Calculated properties

| compound | space group | functional | result |
|---|---|---|---|
| TiCuAl₂ | P4/mmm, no. 123 | time-dependent r²SCAN | position of the main maximum of −Im(1/ε) in TD-DFT 17.1 eV |
| Sr₂Y₅As₅ | I4/mmm, no. 139 | r²SCAN+rVV10 | ρ 4.68 g/cc; E_coh per atom 4.90 eV atom⁻¹ |